* MoZr₂Se₆ (space group C2/m): rev-vdW-DF2 (remark: not the ground state; doubtful: it includes the strain energy of another functional's geometry) heat of formation -0.99 eV per atom
* MgZn₂S₂Se (space group P3m1): revTPSS (remark: doubtful: it includes the strain energy of another functional's geometry) heat of formation -0.93 eV per atom
* Sb₂Sr₂MgFe₂O₈ (space group I4/mmm): PBE+D3(BJ) heat of formation -1.76 eV per atom
* BaPd₂Bi₂ (space group P4/mmm): DFT (PBE) heat of formation -0.50 eV per atom